Simulation summary

| Formula | Symmetry | Case | Functional | Remark | Result |
|---|---|---|---|---|---|
| corundum (Al₂O₃) | - | gallium atom occupying an aluminum lattice site (Ga(Al)), charge +1, spin 1/2, about C1 symmetry, nucleus: O with 4 Al at 1.89 to 2.08 Å, 2.4 Å from the atom with the most spin | r²SCAN on HSE06 geometries | in a test radical the isotropic part was over 25% off the all-electron value | isotropic ¹⁷O hyperfine constant A_iso -44.3 MHz; ¹⁷O axial hyperfine parameter b with A∥ = a + 2b -47.3 MHz |
| InGaZnO₄ | #10 | rhodium atom occupying a gallium lattice site (Rh(Ga)), Ga and Zn ordered in rows, charge +1, spin 1/2, about Cs symmetry, nucleus: O with 1 Ga at 1.89 Å, 1 Rh at 1.93 Å and 1 Zn at 2.06 Å, 1.93 Å from the atom with the most spin, mean of 2 alike | PBEsol on HSE06 geometries | - | isotropic ¹⁷O hyperfine constant A_iso -39.0 MHz; ¹⁷O axial hyperfine parameter b with A∥ = a + 2b -15.4 MHz; eQV_zz/h at the ¹⁷O nucleus 7.56 MHz; integrated spin magnetization in the atom's Voronoi volume 0.095 electrons |
| monoclinic HfO₂ | - | fluorine atom occupying an oxygen lattice site next to a carbon atom occupying an oxygen lattice site (F(O)–C(O)), charge +2, spin 1/2, on the O site with 3 Hf at a mean 2.08 Å and the O site with 3 Hf at a mean 2.08 Å, about C1 symmetry, nucleus: O with 1 C at 1.45 Å and 3 Hf at 2.20 to 2.21 Å, 1.45 Å from the atom with the most spin | PBEsol on HSE06 geometries | - | isotropic ¹⁷O hyperfine constant A_iso -5.99 MHz; ¹⁷O axial hyperfine parameter b with A∥ = a + 2b -12.7 MHz; eQV_zz/h at the ¹⁷O nucleus -6.79 MHz; integrated spin magnetization in the atom's Voronoi volume 0.080 electrons |
| zircon-type HfSiO₄ | - | oxygen monovacancy next to an oxygen monovacancy (V(O)–V(O)), charge +1, spin 1/2, about C2v symmetry, nucleus: O with 1 Si at 1.65 Å and 2 Hf at 2.10 to 2.25 Å, 3.81 Å from the atom with the most spin, mean of 2 alike | HSE06 | - | isotropic ¹⁷O hyperfine constant A_iso -4.17 MHz; ¹⁷O axial hyperfine parameter b with A∥ = a + 2b -1.49 MHz; integrated spin magnetization in the atom's Voronoi volume 0.032 electrons; site-projected net spin of p character (PAW sphere) 0.003 electrons |
| tetragonal rutile SnO₂ | - | nitrogen atom occupying an oxygen lattice site (N(O)), charge +2, spin 1/2, about C1 symmetry, nucleus: O with 1 N at 1.40 Å and 3 Sn at 2.20 to 2.44 Å, 1.4 Å from the atom with the most spin | PBEsol on HSE06 geometries | this charge is never the stable one | isotropic ¹⁷O hyperfine constant A_iso -5.13 MHz; ¹⁷O axial hyperfine parameter b with A∥ = a + 2b -20.4 MHz; eQV_zz/h at the ¹⁷O nucleus -12.0 MHz; integrated spin magnetization in the atom's Voronoi volume 0.118 electrons |
| Si2N2O | Cmc21 | B on Si's site, charge 0, spin 1/2, about C1 symmetry, nucleus: O with 1 B at 1.45 Å and 1 Si at 1.62 Å, 2.45 Å from the atom with the most spin | PBEsol on HSE06 geometries | - | isotropic ¹⁷O hyperfine constant A_iso -9.58 MHz; ¹⁷O axial hyperfine parameter b with A∥ = a + 2b -10.7 MHz; eQV_zz/h at the ¹⁷O nucleus -5.69 MHz; integrated spin magnetization in the atom's Voronoi volume 0.065 electrons |
| β-Ga₂O₃ | - | nitrogen atom occupying an oxygen lattice site next to a nitrogen atom occupying an oxygen lattice site (N(O)–N(O)), charge -1, spin 1/2, on the O site with 3 Ga at a mean 1.87 Å and the O site with 3 Ga at a mean 1.87 Å, about C2h symmetry, nucleus: O with 3 Ga at 1.82 to 1.94 Å, 3.07 Å from the atom with the most spin, mean of 4 alike | PBEsol on HSE06 geometries | this charge is never the stable one | isotropic ¹⁷O hyperfine constant A_iso 1.03 MHz; ¹⁷O axial hyperfine parameter b with A∥ = a + 2b 0.13 MHz; eQV_zz/h at the ¹⁷O nucleus 6.53 MHz; integrated spin magnetization in the atom's Voronoi volume -0.001 electrons |
| bixbyite In₂O₃ | - | zinc atom occupying an indium lattice site (Zn(In)), charge 0, spin 1/2, on the In site with 6 O at a mean 2.19 Å, about C2 symmetry, nucleus: O with 1 Zn at 2.10 Å and 3 In at 2.22 to 2.42 Å, with the most spin, mean of 2 alike | HSE06 | a lower, rearranged state exists | isotropic ¹⁷O hyperfine constant A_iso -51.6 MHz; ¹⁷O axial hyperfine parameter b with A∥ = a + 2b -70.0 MHz; eQV_zz/h at the ¹⁷O nucleus -7.76 MHz; electric field gradient asymmetry parameter 0.15; integrated spin magnetization in the atom's Voronoi volume 0.445 electrons; s contribution to the site's PAW-sphere spin magnetisation 0.010 electrons |
| monoclinic ZrO2 | P21/c | C on O's site next to a vacancy of O, charge +1, spin 1/2, on the O site with 4 Zr at a mean 2.21 Å and the O site with 3 Zr at a mean 2.09 Å, about C1 symmetry, nucleus: O with 3 Zr at 2.06 to 2.14 Å, 4.44 Å from the atom with the most spin | r²SCAN on HSE06 geometries | this charge is never the stable one; in a test radical the isotropic part was over 25% off the all-electron value | isotropic ¹⁷O hyperfine constant A_iso -10.9 MHz; ¹⁷O axial hyperfine parameter b with A∥ = a + 2b -3.10 MHz |
| α-quartz GeO₂ | #152 | nitrogen atom occupying an oxygen lattice site (N(O)), charge 0, spin 1/2, about C1 symmetry, nucleus: O with 2 Ge at 1.74 to 1.75 Å, 2.98 Å from the atom with the most spin | r²SCAN on HSE06 geometries | in a test radical the isotropic part was over 25% off the all-electron value | isotropic ¹⁷O hyperfine constant A_iso -0.86 MHz; ¹⁷O axial hyperfine parameter b with A∥ = a + 2b -3.76 MHz |
| α-quartz SiO2 | P3221 | Cr on Si's site, charge +1, spin 1/2, about C2 symmetry, nucleus: O with 1 Si at 1.67 Å and 1 Cr at 1.68 Å, 1.68 Å from the atom with the most spin, mean of 2 alike | HSE06 | - | isotropic ¹⁷O hyperfine constant A_iso 0.36 MHz; ¹⁷O axial hyperfine parameter b with A∥ = a + 2b -11.3 MHz; eQV_zz/h at the ¹⁷O nucleus -4.34 MHz; electric field gradient asymmetry parameter 0.72; integrated spin magnetization in the atom's Voronoi volume 0.020 electrons; site-projected net spin of p character (PAW sphere) 0.009 electrons |
| wurtzite ZnO | - | fluorine atom occupying an oxygen lattice site next to a copper atom occupying a zinc lattice site (F(O)–Cu(Zn)), charge +1, spin 1/2, about Cs symmetry, nucleus: O with 4 Zn at 1.97 to 1.98 Å, 5.05 Å from the atom with the most spin | DD-PBE0 on HSE06 geometries | - | isotropic ¹⁷O hyperfine constant A_iso -1.38 MHz; ¹⁷O axial hyperfine parameter b with A∥ = a + 2b -0.69 MHz; eQV_zz/h at the ¹⁷O nucleus -0.41 MHz; integrated spin magnetization in the atom's Voronoi volume 0.003 electrons |